Compound & Space group & Method & Remark & ρ₀λ product along a (constant mean free path approximation) [×10⁻¹⁶ Ω m²] & ρλ along the c axis at constant λ [×10⁻¹⁶ Ω m²] & ρλ averaged over directions at constant λ [×10⁻¹⁶ Ω m²] \\
\hline
Au2 In1 Lu2 & P4/mbm & RPBE & not checked against measurements; the phonons aren't converged; the lattice has imaginary phonons at 295 K in one or more functionals & 24.0 & 9.35 & 15.8 \\
platinum cobaltate delafossite & - & LAK & not checked against measurements & 14.9 & 25200 & 22.4 \\